Calculated properties

With DD-PBE0 on HSE06 geometries, we obtain for the Pt_Al defect in alpha-Al₂O₃ (R3̄c, No. 167) (charge -1, spin 1, about C3 symmetry, nucleus: Pt with 6 O at 2.09 to 2.22 Å, part of the defect and with the most spin) (remark: transition-metal guests' couplings missed their lab check; the orbital term is left out, and may be large) an anisotropic ¹⁹⁵Pt hyperfine coupling constant b (A∥ = a + 2b) of -25.1 MHz.

With HSE, we obtain for Pt on Si's site next to Zn on Si's site in diamond cubic Si (Fd-3m) (charge -1, spin 1/2, about Cs symmetry, nucleus: Pt with 3 Si at 2.32 to 2.34 Å and 1 Zn at 2.54 Å, part of the defect and with the most spin) (remark: transition-metal guests' couplings missed their lab check; sensitive to the k-mesh; rough, as it's sensitive to the k-mesh; the orbital term is left out, and may be large) an anisotropic ¹⁹⁵Pt hyperfine coupling constant b (A∥ = a + 2b) of 260 MHz.